Crystal, System, Functional, Remark, Result
amorphous In-Ga-Zn-O (In:Ga:Zn = 5:1:6), "In atom (bonded to 5 O and 1 H; to 5 O without the defect; 2.03 Å from the defect) at interstitial H (charge -1; as H on metal; nearest metals Zn at 1.6 Å, In at 2.0 Å, Zn at 2.4 Å, Zn at 2.6 Å and Zn at 3.2 Å)", LAK on r2SCAN geometries, "such values missed their lab check, which had only other elements; a learned potential made the glass; usually not the lowest form at this charge; includes a lasting rearrangement of the glass", quadrupole coupling C_Q of ¹¹⁵In 250 MHz
wurtzite aluminium nitride, "complex formed by silicon incorporated on the aluminum sublattice and beryllium incorporated on the aluminum sublattice, charge +1, spin 1/2, about Cs symmetry, nucleus: Al with 4 N at 1.87 to 1.89 Å, 1.89 Å from the atom with the most spin", PBEsol on HSE06 geometries, -, quadrupole coupling eQVzz/h of ²⁷Al 3.99 MHz; net spin on the atom (in its Voronoi cell) 0.002 electrons
β-gallia, "gold incorporated on the gallium sublattice, 6-coordinate Ga site, mean Ga–O bond length 2.00 Å, spin-only moments 1 μB (charge +1) and 0 μB (charge 0)", HSE06 + one-dimensional multiphonon theory, "other routes probably dominate; depends on where the coupling is taken; such values missed their lab check badly, and real capture can be far faster", direct multiphonon capture cross-section at 300 K (electron capture at charge +1) 6.8e-17 cm²; direct multiphonon capture cross-section at 150 K (electron capture at charge +1) 4.8e-17 cm²; direct multiphonon capture cross-section at 450 K (electron capture at charge +1) 1.2e-16 cm²; direct multiphonon capture coefficient at 300 K (electron capture at charge +1) 1.5e-09 cm³/s; activation energy of the capture cross-section near 300 K (electron capture at charge +1) 0.03 eV
4H-carborundum, "complex formed by scandium incorporated on the silicon sublattice and carbon on the silicon site, 4H polytype, charge 0, spin 1/2, on the hexagonal site of Si and the quasi-cubic site of Si, about Cs symmetry, nucleus: Si with 4 C at 1.84 to 1.88 Å, 1.86 Å from the atom with the most spin, mean of 2 alike", DD-PBE0 on HSE06 geometries, the isotropic part lacks core polarization, isotropic ²⁹Si hyperfine coupling a 26.6 MHz; axial ²⁹Si hyperfine coupling b (A∥ = a + 2b) 0.56 MHz